DFT results

WC gives tetragonal PbCl<sub>2</sub>F [I4/mmm] (remark: doubtful: it includes the strain energy of another functional's geometry) a ΔE<sub>mix</sub> vs. Fm-3m PbF<sub>3</sub> and Fm-3m PbCl<sub>3</sub> of -5.641 meV/atom.